First-principles data

* H2S on a fluorinated rutile SnO2(110) slab with 4.7 terminal and 4.7 bridging F per square nanometre, molecular adsorption, coverage 0.78 nm⁻²: r2SCAN+rVV10 net atoms-in-molecules (Bader) charge on the adsorbate 0.21 e, adsorption-induced vacuum level shift -0.50 eV
* Si(OEt)4 adsorbed on bare NiAl(110), molecular adsorption, coverage 1.08 nm⁻²: r2SCAN+rVV10 (remark: partly dissociated, with a bond stretched by over 18%) net atoms-in-molecules (Bader) charge on the adsorbate -1.10 e, adsorbate-induced work function change -1.46 eV
* GaN(0001) with NH2 on three of every four top Ga atoms and NH3 on the fourth, with adsorbed HfCl4, molecular adsorption, coverage 0.95 nm⁻²: r2SCAN+rVV10 (remark: the slab has an unscreened polarization field) net atoms-in-molecules (Bader) charge on the adsorbate -0.22 e, adsorption-induced vacuum level shift 2.43 eV
* EtOH adsorbed on bare TiN(111), ending in Ti, molecular adsorption, coverage 1.08 nm⁻²: r2SCAN+rVV10 (remark: the slab's magnetism is unchecked; the slab's magnetism is probably much exaggerated; at best metastable, as a reacted form is lower in r2SCAN+rVV10) net atoms-in-molecules (Bader) charge on the adsorbate -0.16 e, adsorbate-induced work function change -1.05 eV, modulus of the adsorbate's Hirshfeld-projected spin magnetic moment 0.08 μB
* atomic H adsorbed on Ir(111), with a quarter layer of O in fcc hollows (2×2), adsorbate density 0.98 nm^-2: r2SCAN+rVV10 net atoms-in-molecules (Bader) charge on the adsorbate -0.06 e, adsorbate-induced work function change 0.04 eV, modulus of the adsorbate's Hirshfeld-projected spin magnetic moment 0.00 μB
* NH bound to the Si-terminated (210) face of TiSi (unit cell with b < c < a): rev-vdW-DF2 net QTAIM charge on the adsorbate -1.32 e, adsorption-induced work function shift Δφ for a surface area of 0.97 nm² per adsorbate -0.29 eV, highest unscaled harmonic adsorbate frequency ω_max 3403 cm-1
* Si(CH3)3_ads on nickel (111): rev-vdW-DF2 net QTAIM charge on the adsorbate 0.10 e, adsorption-induced work function shift Δφ for a surface area of 0.85 nm² per adsorbate -0.61 eV, highest unscaled harmonic adsorbate frequency ω_max 3015 cm-1
* adsorbed CN on Al-terminated Al3Ti(110): rev-vdW-DF2 net QTAIM charge on the adsorbate -2.92 e, adsorption-induced work function shift Δφ for a surface area of 1.4 nm² per adsorbate 0.05 eV, highest unscaled harmonic adsorbate frequency ω_max 997 cm-1